Simulation summary

Task: estimate the LDA result for Pb substituting for Rh in CuRhSiS4 in Imma (1 in 4) (remark: doubtful: it includes the strain energy of another functional's geometry).
Answer: substitution energy E_sub 2.9 eV

Task: estimate the SOGGA result for Ge on the Ni site in Ti2Ni intermetallic in Fd-3m (on 1 of 8 sublattice sites) (remark: doubtful: it includes the strain energy of another functional's geometry).
Answer: substitution energy E_sub -0.8 eV

Task: estimate the PET-OMAD-S (machine-learned potential) result for Zn on the Bi site in lithium tin bismuth selenide LiSn2BiSe4 in P2/m (on 1 of 4 sublattice sites).
Answer: substitution energy E_sub 0.1 eV

Task: estimate the LDA result for As substituting for Te (site 2 of 3) in Cd4HgSe2Te3 in Cm (1 in 9) (remark: doubtful: it includes the strain energy of another functional's geometry).
Answer: substitution energy E_sub 0.9 eV